Task: estimate the HSE12 result for Hf₄GaS₈ (space group F4̄3m).
Answer: DOS within ~0.4 eV of E_F 0.315 states/eV per atom

Task: estimate the LDA result for Ni₂SbAsO₈ (space group Imm2).
Answer: DOS within ~0.4 eV of E_F 0.330 states/eV per atom, spin polarization near the Fermi level -13.52 % and largest atomic spin magnetic moment 0.755 μ_B

Q: What does OFR2 give for NbB₂F₈ (space group C2/m) (keeping the VB₂F₈ lattice)?
A: The DOS within ~0.4 eV of E_F is 0.688 states/eV per atom.

Q: What does r2SCAN+SOC give for CoIn₂ (space group Fddd) (remark: doubtful: the average over energy may be far from the value at the Fermi level itself, and can even change the other way)?
A: The DOS within ~0.4 eV of E_F is 0.865 states/eV per atom.

Task: estimate the HSE06 result for Mo₅Ge₃ (space group I4/mcm) (+1.5% [001] uniaxial strain).
Answer: DOS within ~0.4 eV of E_F 0.513 states/eV per atom

Q: What does LAK give for Ga₄B₂P₅Sb (space group P3m1)?
A: The DOS within ~0.4 eV of E_F is 0.107 states/eV per atom.

Task: estimate the BEEF-vdW result for HfTi₂Fe₃Rh₃Ga₃ (space group Imm2).
Answer: DOS within ~0.4 eV of E_F 0.301 states/eV per atom

Q: What does r2SCAN give for CrMoB₄ (space group P6/mmm)?
A: The DOS within ~0.4 eV of E_F is 0.353 states/eV per atom, the spin polarization near the Fermi level is 13.92 % and the largest atomic spin magnetic moment is 2.228 μ_B.

Q: What does HSE06 give for MoSn4S8Se2 (space group P3m1)?
A: The DOS within ~0.4 eV of E_F is 0.086 states/eV per atom.

Task: estimate the r2SCAN result for Pd₃Ni₃Ag₂AuSn₆ (space group R3) (biaxial ε_∥ = -1%, (101̄0) plane).
Answer: DOS within ~0.4 eV of E_F 0.333 states/eV per atom, E(ε) − E(0) 1.965 meV/atom and average in-plane stress (tensile positive) -1.914 GPa

Task: estimate the LDA (VWN) result for rhenium diboride (space group P6₃/mmc).
Answer: DOS within ~0.4 eV of E_F 0.369 states/eV per atom

Q: What does TM give for In₄B₂N₃As₃ (space group P3m1)?
A: The DOS within ~0.4 eV of E_F is 0.255 states/eV per atom.

Q: What does r2SCAN give for Nb₁₂InAl₃ (space group Pmmm) (+1.5% [010] uniaxial strain) (remark: doubtful: the average over energy may be far from the value at the Fermi level itself, and can even change the other way)?
A: The DOS within ~0.4 eV of E_F is 1.111 states/eV per atom.

Task: estimate the r2SCAN result for G-phase MnAl₁₂.
Answer: DOS within ~0.4 eV of E_F 0.266 states/eV per atom

Task: estimate the LDA result for AgBi₂F₈ (space group C2/m) (pressurized to 20 GPa) (remark: doubtful: the average over energy may be far from the value at the Fermi level itself, and can even change the other way).
Answer: DOS within ~0.4 eV of E_F 0.314 states/eV per atom

Task: estimate the r2SCAN result for La4Sn3 (space group R-3).
Answer: DOS within ~0.4 eV of E_F 0.535 states/eV per atom, Voigt–Reuss–Hill shear modulus 23.56 GPa, E_VRH 55.56 GPa, elastic stiffness coefficient c11 58.82 GPa, elastic stiffness coefficient c12 19.83 GPa and elastic stiffness coefficient c13 12.81 GPa